DFT results

We ran PBEsol on the band of the Si-O stretch of O bonded to Hf and Si (mixed with the Hf-O stretch of O bonded to Hf and Si; the higher in wavenumber of 2 such; one mode per cell) at the reacting site after the step Hf-O-H* + SiMe3(NMe2) → Hf-O-SiMe3* + HNMe2 (earlier: HfCl4 binds at O-H and loses Cl as HCl, then H2O replaces the grafted group's Cl with OH, releasing HCl (three times)) on α-cristobalite SiO2(101) with 4.9 single silanols per nm² (1.6 nm² cell) (remark: not checked against measurements; another conformer than in r2SCAN+rVV10; a dipole slope is far from the other methods'; the product may have lower forms) and found that its I_IR per cell (E ⊥ surface) is 110 km/mol.